DFT results

Si0.5Ge0.5(100)-(2×1), with one Cl on each dimer atom, reaction SiH3Cl → SiH3* + Cl* (opening one of the surface's Si-Ge bonds), 1.22 nm² cell, gas at 10 Pa by transition-state theory on HSE06-D3(BJ)//r²SCAN+rVV10 (remark: r2SCAN+rVV10 missed its lab check on sticking probabilities; a lower path may exist; one random arrangement of the alloy; with estimated vibrations) -> log10 of the first-order rate constant for reaction of the adsorbed species, in s⁻¹, at 250 °C -11.8
clean Ru(0001), reaction [C3H4F3S]* + Ru(tmm)(CO)3 → [C3H4F3S]Ru(tmm)(CO)2* + CO (Ru(tmm)(CO)3 = tricarbonyl(trimethylenemethane)ruthenium) at a full inhibitor layer of CF3C2H4SH (bound by CF3C2H4SH → C3H4SF3* + ½ H2; 5.7 per nm²), supercell area 1.57 nm², p<sub>gas</sub> = 10 Pa by transition-state theory on r²SCAN+rVV10 (remark: not checked against measurements; from a constrained structure, not a true saddle; its electronic state is in doubt; with estimated vibrations) -> log10 of the first-order rate constant for reaction of the adsorbed species, in s⁻¹, at 250 °C -77.0
amorphous SiO2 with 4.1 OH per nm², reaction O-H* + AlH3(NMe3) → O-AlH2(NMe3)* + H2 (AlH3(NMe3) = trihydrido(trimethylamine)aluminium) at a full inhibitor layer of (dimethylamino)trimethylsilane (bound by SiMe3(NMe2) + H* → SiC3H9* + C2H7N; 2.8 per nm²), 1.45 nm² cell, gas at 10 Pa by transition-state theory on rev-vdW-DF2//r²SCAN+rVV10 (remark: not checked against measurements; one patch of a glass that a learned potential made; the slab has a lower form; with estimated vibrations) -> log10 of the first-order rate constant for reaction of the adsorbed species, in s⁻¹, at 250 °C 0.5
bare C54-TiSi2(001), reaction Hf(NMe2)4 → Hf(NMe2)3* + NMe2* (Hf(NMe2)4 = tetrakis(dimethylamido)hafnium) at a full inhibitor layer of ethanol (bound by EtOH → C2H5O* + H*; 5.1 per nm²), 1.57 nm² cell, gas at 10 Pa by transition-state theory on rev-vdW-DF2//r²SCAN+rVV10 (remark: not checked against measurements; from a constrained structure, not a true saddle; the inhibitors move aside, over an unknown barrier; the slab has a lower form; with estimated vibrations) -> log10 of the first-order rate constant for reaction of the adsorbed species, in s⁻¹, at 250 °C -18.0
clean W(110), reaction AlCl3 → AlCl2* + Cl* at a full inhibitor layer of aniline (bound by aniline → C6H6N* + ½ H2; 2.7 per nm²), supercell area 1.48 nm², p<sub>gas</sub> = 10 Pa by transition-state theory on optB88-vdW//r²SCAN+rVV10 (remark: not checked against measurements; the inhibitors move aside, over an unknown barrier; with estimated vibrations) -> log10 of the first-order rate constant for reaction of the adsorbed species, in s⁻¹, at 250 °C 2.4
clean amorphous Al<sub>2</sub>O<sub>3</sub>, reaction Ru(EtCp)2 → Ru(EtCp)* + EtCp* (Ru(EtCp)2 = bis(ethylcyclopentadienyl)ruthenium) at a full inhibitor layer of aniline (bound by aniline → C6H6N* + H*; 2.7 per nm²), less one molecule per cell,, supercell area 1.11 nm², p<sub>gas</sub> = 10 Pa by transition-state theory on optB88-vdW//r²SCAN+rVV10 (remark: not checked against measurements; an unconfirmed saddle; crowded by its periodic images; one patch of a glass that a learned potential made; with estimated vibrations) -> log10 of the first-order rate constant for reaction of the adsorbed species, in s⁻¹, at 250 °C -25.0
hydroxylated wurtzite ZnO(0001), with 5.6 bridging OH per nm², reaction Ru(EtCp)2 → Ru(EtCp)* + EtCp* (Ru(EtCp)2 = bis(ethylcyclopentadienyl)ruthenium) at a full inhibitor layer of butanethiol (bound by BuSH + OH* → C4H9S* + H2O; 5.5 per nm²), 1.44 nm² cell, gas at 10 Pa by transition-state theory on optB88-vdW//r²SCAN+rVV10 (remark: not checked against measurements; from a constrained structure, not a true saddle; the polar slab has an unscreened field; with estimated vibrations) -> log10 of the first-order rate constant for reaction of the adsorbed species, in s⁻¹, at 250 °C -84.9
amorphous HfO2 with 6.7 OH per nm², carrying the product of Ru(tmm)(CO)3 → Ru(tmm)(CO)2* + CO, reaction Ru(tmm)(CO)2* + H2 → RuH(CO)2(tmm·H)* (and then RuC6H8O2 leaves to the gas), supercell area 1.19 nm², p<sub>gas</sub> = 10 Pa by transition-state theory on optB88-vdW//r²SCAN+rVV10 (remark: not checked against measurements; one patch of a glass that a learned potential made) -> log10 of the first-order rate constant for reaction of the adsorbed species, in s⁻¹, at 250 °C 5.2
Si(100)-(2×1), with one H on each dimer atom, carrying the product of Ru(dmbd)(CO)3 → Ru(dmbd)(CO)2* + CO, reaction Ru(dmbd)(CO)2* + H2 → Ru(dmbd)(CO)(H2)* + CO, supercell area 1.18 nm², p<sub>gas</sub> = 10 Pa by transition-state theory on HSE06-D3(BJ)//r²SCAN+rVV10 (remark: not checked against measurements; other bonds change too) -> log10 of the first-order rate constant for reaction of the adsorbed species, in s⁻¹, at 250 °C -6.3
clean Cu(111), reaction TiBr4 → TiBr3* + Br* at a full inhibitor layer of aniline (bound by aniline → C6H6N* + ½ H2; 5.4 per nm²), less one molecule per cell,, supercell area 1.48 nm², p<sub>gas</sub> = 10 Pa by transition-state theory on optB88-vdW//r²SCAN+rVV10 (remark: not checked against measurements; an inhibitor lifts off the surface, over an unknown barrier; from a constrained structure, not a true saddle; includes a rearrangement of the surface; the inhibitors move aside, over an unknown barrier; the top may be a constrained point on the way into the layer; with estimated vibrations) -> log10 of the first-order rate constant for reaction of the adsorbed species, in s⁻¹, at 400 °C 4.5
amorphous Si<sub>3</sub>N<sub>4</sub> surface with 4.3 NH<sub>2</sub> nm⁻² and 4.3 NH nm⁻², reaction N-[C6H12BO2]* + Ru(EtCp)2 → N-Ru(EtCp)* + [C6H12BO2]EtCp (Ru(EtCp)2 = bis(ethylcyclopentadienyl)ruthenium) at a full inhibitor layer of pinacolborane (bound by HBpin + H* → BC6H12O2* + H2; 1.7 per nm²), less one molecule per cell,, supercell area 1.16 nm², p<sub>gas</sub> = 10 Pa by transition-state theory on HSE06-D3(BJ)//r²SCAN+rVV10 (remark: not checked against measurements; from a constrained structure, not a true saddle; its edge-sharing tetrahedra may be unusually reactive; one patch of a glass that a learned potential made; the slab has a lower form; with estimated vibrations) -> log10 of the first-order rate constant for reaction of the adsorbed species, in s⁻¹, at 250 °C -49.0
m-ZrO<sub>2</sub>(-111) hydroxylated with 4.5 bridging OH nm⁻², reaction Zr(NMe2)4 → Zr(NMe2)4* (between the inhibitors; Zr(NMe2)4 = tetrakis(dimethylamido)zirconium) at a full inhibitor layer of butanethiol (bound by BuSH + OH* → C4H9S* + H2O; 3.0 per nm²), less one molecule per cell,, supercell area 1.33 nm², p<sub>gas</sub> = 10 Pa by transition-state theory on rev-vdW-DF2//r²SCAN+rVV10 (remark: not checked against measurements; a lower path may exist; from a constrained structure, not a true saddle; the top may be a constrained point on the way into the layer; with estimated vibrations) -> log10 of the first-order rate constant for reaction of the adsorbed species, in s⁻¹, at 250 °C 7.2
amorphous WO<sub>3</sub> slab with a surface OH density of 4.1 per nm², modeling the native oxide on tungsten, reaction O-H* + Ru(EtCp)(dmpd) → O-Ru(dmpd)* + EtCpH (Ru(EtCp)(dmpd) = (2,4-dimethylpentadienyl)(ethylcyclopentadienyl)ruthenium), supercell area 1.46 nm², p<sub>gas</sub> = 10 Pa by transition-state theory on rev-vdW-DF2//r²SCAN+rVV10 (remark: this method missed its lab check on sticking probabilities; one patch of a glass that a learned potential made) -> log10 of the first-order rate constant for reaction of the adsorbed species, in s⁻¹, at 250 °C 6.0
clean TiN(100), reaction ZrCp(NMe2)3 → C11H22N3Zr* + H* (by C-H scission, with the H going to the surface's N; ZrCp(NMe2)3 = (cyclopentadienyl)tris(dimethylamido)zirconium), supercell area 1.16 nm², p<sub>gas</sub> = 10 Pa by transition-state theory on optB88-vdW//r²SCAN+rVV10 (remark: r2SCAN+rVV10 missed its lab check on sticking probabilities; crowded by its periodic images; with estimated vibrations) -> log10 of the first-order rate constant for reaction of the adsorbed species, in s⁻¹, at 250 °C 0.0
clean Co(0001), reaction MoO2Cl2 → MoOCl2* + O* at a full inhibitor layer of butylphosphonic acid (bound by BuPO3H2 → PC4H10O3* + ½ H2; 5.4 per nm²), less one molecule per cell,, supercell area 1.47 nm², p<sub>gas</sub> = 10 Pa by transition-state theory on rev-vdW-DF2//r²SCAN+rVV10 (remark: not checked against measurements; from a constrained structure, not a true saddle; the inhibitors move aside, over an unknown barrier; the top may be a constrained point on the way into the layer; with estimated vibrations) -> log10 of the first-order rate constant for reaction of the adsorbed species, in s⁻¹, at 400 °C 3.8
hydroxylated hexagonal La2O3(0001), with 10.0 OH per nm², reaction Ru(EtCp)2 → Ru(EtCp)* + EtCp* (Ru(EtCp)2 = bis(ethylcyclopentadienyl)ruthenium), 1.20 nm² cell, gas at 10 Pa by transition-state theory on rev-vdW-DF2//r²SCAN+rVV10 (remark: this method missed its lab check on sticking probabilities; crowded by its periodic images; the saddle covers only part of the step; the slab has a lower form; the surface has many forms, and lower ones may exist; with estimated vibrations) -> log10 of the first-order rate constant for reaction of the adsorbed species, in s⁻¹, at 250 °C -14.4